First-principles data

When free-standing hexagonal BN monolayer with one N atom replaced by In is calculated with DFT-HSE06 (remark: such sites, shapes and spins missed their lab check), the μ_spin, net, at charge +1 is 1 μB, the d(In–B) to the nearest neighbour at q = +1 is 2.60 angstrom, the Bader charge on In (q = +1) is 0.59 e, the μ_spin, net, at charge 0 is 0.0 μB, the d(In–B) to the nearest neighbour at q = 0 is 2.49 angstrom and the Bader charge on In (q = 0) is 0.38 e.

We ran DFT-HSE06 on a C dangling bond (backed by three Si) with added H near the interface of SiO2 on 4H-SiC(11-20) (0.9 Å into the 4H-SiC from interface 1) (remark: one site in one model) and found that its total spin magnetisation in charge state 0 is 0.00 μB.

We ran DFT-HSE06 on F replacing one P atom in isolated phosphorene (remark: such sites, shapes and spins missed their lab check) and found that its μ_spin, net, at charge 0 is 0.0 μB, its d(F–P) to the nearest neighbour at q = 0 is 1.60 angstrom, its Bader charge on F (q = 0) is -0.84 e, its μ_spin, net, at charge -1 is 1 μB, its d(F–P) to the nearest neighbour at q = -1 is 1.61 angstrom and its F height above the top atomic layer in charge state -1 is 0.69 angstrom.

We ran DFT-HSE06 on N on O's site with added H near the interface of amorphous HfO2 on amorphous InGaZn4O7 (0.5 Å into the amorphous InGaZn4O7 from interface 1) (remark: one site in one model; the passivant doesn't stay bonded at the defect; its depth differs with its charge) and found that its total spin magnetisation in charge state +2 is 0.00 μB.